Simulation summary

With DFT (PBEsol), we obtain for CoNiSi2 (Pmc21, no. 26) (+3% equibiaxial strain in (010), other strain components zero) a calculated E_gap of 0.00 eV.
With DFT (LDA), we obtain for InGaCdO4 (R3m) (on the lattice of InGaZnO4) a calculated E_gap of 1.04 eV.